| formula | symmetry | system | functional | result | lab value |
|---|---|---|---|---|---|
| PtS | P42/mmc | -3% biaxial strain in the (001) plane | DFT-PBEsol | out-of-plane strain ε_⊥ for the (001) orientation 2.675 % | - |
| In2PAs | R-3m | - | DFT-PBEsol | Debye temperature (elastic) 268.2 K | - |
| MoAl2 | No. 123 | - | DFT-PBEsol | product of resistivity and electron mean free path in the ab plane 14.93 10⁻¹⁶ Ω m²; (ρλ)_c 16.55 10⁻¹⁶ Ω m² | - |
| cubic InP | No. 216 | under 2 GPa | SCAN | average electron effective mass 0.08 m_0 | InP (F-43m) at ambient pressure: electron mass 0.077 m_e (at Γ) |